DFT results

| compound | case | functional | work function [eV] |
|---|---|---|---|
| C | sheet, in-plane strain: -0.5%, biaxial | DFT-LDA | 4.61 |